## Nb (Im3̄m, #229), La_Nb at the (112) CTB, translated along the interface relative to the ideal geometry
PBEsol on r2SCAN geometries results
remark: not checked against measurements
segregation energy at the site closest to the fault plane (negative = bound): -0.084 eV

## shorted FeCAP made of (001)-oriented Pca21 Hf₀.₅Zr₀.₅O₂ and Al(111) electrodes, 8 cation layers thick, ordered alloy, fcc Al strained to match the film, abrupt interfaces, single domain, polarization relative to cubic fluorite
TASK on r2SCAN+rVV10 geometries results
remark: the same calculation in r2SCAN+rVV10 missed its lab check; the electrode is strained by up to 6.9%; includes any change in the interface's bonding
electron barrier change ΔΦn upon polarization switching (away from the electrode minus toward it): -0.08 eV

## Rh(P) Σ11 (113)/[11̄0] symmetric tilt grain boundary, fcc Rh host with P at the boundary, preferred interstitial site, areal solute density 1/0.84 nm⁻²
DFT (r2SCAN) results
remark: this method missed its lab check
segregation energy from substitutional solution in bulk rhodium (negative when the solute is bound): -0.78 eV

## three-step thermal ALD of NiSi using NiCl₂(TMEDA) followed by SiH₄ and then H₂ on the Ni/Si-terminated (111) face of NiSi, doses: 10 Pa for 2 s then 100 Pa for 10 s then 100 Pa for 10 s, with 5 s purges, tmeda: tetramethylethylenediamine
a mean-field microkinetic model on r2SCAN+rVV10//rev-vdW-DF2 (worse than guessing on published processes) results
remark: this model missed its lab check; growth from the precursor alone may be false; the model has no sink for the precursor's carbon, so any that stays limits growth; no sign that the precursor is stable; some by-products' volatility is assumed; the precursor may be bound too weakly, as this method favours another spin; a dose's limit may be the assumed depth at some temperatures
ALD process window, max. temperature (50–400 °C scanned): 275 °C

## an isolated pair of neutral N and Cl atoms, lowest electronic state found, classical scattering by the repulsive part of the potential, by centre-of-mass energy
scalar-relativistic LDA results
remark: not checked against measurements
transport cross section at 100 eV: 1.99 Å²
transport cross section at 300 eV: 1.13 Å²
transport cross section at 1000 eV: 0.461 Å²
transport cross section at 3000 eV: 0.181 Å²

## reaction HBr + Zn(OH)(OZn(OH)(H₂O)₂)(H₂O)₂ → ZnBr(OH)(H₂O)₂ + Zn(OH)₂(H₂O)₂ in water, in pure water, 1 M undissociated molecules, continuum solvation only
DLPNO-CCSD(T)/CBS//B3LYP-D4 plus ωB97M-V/SMD solvation results
remark: checked against only a few measurements
reaction free energy at 25 °C: -74.1 kJ mol⁻¹

## appearance of I⁺ from gaseous SiI₂ under electron impact (co-products: SiI + 2 e⁻)
PBE0-D3(BJ)//ωB97X-D3(BJ) results
remark: not checked against measurements
thermochemical threshold at 0 K: 13.24 eV

## polar Pca2₁ phase of HfO₂ with 3.12 cat.% Mg and compensating vacancies on 1.56% of O sites, Hf₃₁MgO₆₃ SQS (one configuration), (001) film, in-plane strain 0% biaxial, single domain, long axis labelled 1, polarization axis labelled 3 with its sense taken from the fluorite parent
DFT (r2SCAN) results
remark: not checked against measurements
effective thin-film piezoelectric coefficient d33,f (substrate-clamped, along the surface normal): -2.87 pm/V

## amorphous InGaZnO4 (cooled at 3 K/ps), O atom (bonded to 3 In and 1 Ga; 2.85 Å from the defect) at an O vacancy (charge 0; the missing O was bonded to 2 In, 1 Ga and 1 Zn; nearest metals Zn at 1.5 Å, In at 1.9 Å, Ga at 2.1 Å, In at 3.0 Å and Ga at 3.6 Å)
HSE06 on r2SCAN geometries results
remark: such values missed their lab check; a learned potential made the glass; includes a lasting rearrangement of the glass
¹⁷O NMR quadrupolar coupling parameter C_Q: 2.38 MHz

## reaction Ru(PhEt)(chd)* → Ru(cyclo[CH2CHCHCHCHCH])(PhEt)* + H* on Ru(0001) precovered with 5.0 H per nm², 1.59 nm² cell, PhEt: ethylbenzene, chd: 1,3-cyclohexadiene
harmonic transition-state theory on optB88-vdW//rev-vdW-DF2 results
remark: the same calculation in rev-vdW-DF2 missed its lab check on clean surfaces' barriers; the search may have missed a lower arrangement of the layer; any barrier to entering the layer is left out; may be too fast, as any rise to the separated fragments isn't counted
log10 of the reactive sticking probability at 300 °C, assuming no blocking by the layer: 0.0

## a-Si₃N₄ surface bearing 4.3 NH₂ groups and 4.3 NH groups per nm², reaction N-H* + CoCp2 → N-Co(C5H5)* + CpH (CoCp2 = bis(cyclopentadienyl)cobalt), 1.16 nm² surface unit cell, gas-phase pressure of 10 Pa
transition-state theory on optB88-vdW//r2SCAN+rVV10 results
remark: not checked against measurements; its edge-sharing tetrahedra may be unusually reactive; its electronic state is in doubt; one patch of a glass that a learned potential made; the slab has a lower form
Arrhenius desorption energy E_des of the gaseous product, T = 250 °C: 1.76 eV
log10 of the rate coefficient for desorption of the gaseous product in s⁻¹ at 250 °C: 2.3

## SiC (F4̄3m, #216), V_C defect at the pure-edge Lomer dislocation with C core, Burgers vector 1/2⟨110⟩, line along ⟨110⟩, glide plane (001), core structure: 5/7 ring, one defect per 12.3 Å of line
dielectric-dependent r2SCAN hybrid on r2SCAN geometries results
remark: the same calculation in r2SCAN missed its lab check in Si; the crystal between the cell's cores is strongly sheared
defect–dislocation binding energy for q = +2, positive for attraction: 1.41 eV

## SiMeCl3 adsorbed on bare anatase TiO2(101), coverage 0.86 per nm², reacted: split into SiCH3Cl2 (on O and Ti) and Cl (on Ti), 1 Si-Cl bond opened
RPBE-D3//r2SCAN+rVV10 results
remark: not checked against measurements; other products may be lower
energy of reactive adsorption from the gas phase, negative for exothermic adsorption: -1.27 eV

## a-HfO₂ (6.7 OH/nm²), reaction O-H* + Hf(MeCp)2Me(OMe) → O-Hf(MeCp)2(OMe)* + CH4 (Hf(MeCp)2Me(OMe) = methoxo(methyl)bis(methylcyclopentadienyl)hafnium) at a full inhibitor layer of butanethiol (bound by BuSH + OH* → C4H9S* + H2O; 3.3 per nm²), less one molecule per cell,, simulation cell cross-section 1.19 nm²
rev-vdW-DF2//r2SCAN+rVV10 results
remark: not checked against measurements; one patch of a glass that a learned potential made
ΔETS (vs. separated reactants): -0.18 eV
activation energy from the adsorbed state: 0.66 eV
change in transition-state energy on inhibition, inhibited minus uninhibited, most favourable site on each surface: 0.23 eV
energy of the adsorbed products relative to the separated reactants: -2.32 eV
ΔE, separated reactants → separated products: -2.25 eV

## clean AlN(101̄0) surface, surface Al atom (bonded to 3 N, and to S of the adsorbate; level with the adsorbate-free surface's top heavy atom; Al-N 1.80 to 1.92 Å, Al-adsorbate S 2.54 Å) beside reacted EtSH (split into C2H5S (on Al) and H (on N)), adsorbate coverage of 1.08 per nm²
HSE06 ΔSCF on r2SCAN+rVV10 geometries results
remark: its lab check passed, but had no case like this; other products may be lower
ΔEB(Al 2p3/2) relative to the substrate line: 0.51 eV

## amorphous oxide with a metal composition of In:Ga:Zn = 4:2:3, O atom (bonded to 2 In and 2 Zn; 3.00 Å from the defect) at interstitial H (charge -1; as H on metal; nearest metals In at 1.7 Å, In at 2.1 Å, Zn at 2.9 Å, Ga at 3.0 Å and In at 3.1 Å)
DFT (r2SCAN) results
remark: such values missed their lab check; a learned potential made the glass; usually not the lowest form at this charge
¹⁷O NMR quadrupolar coupling parameter C_Q: 2.26 MHz
η (EFG): 0.49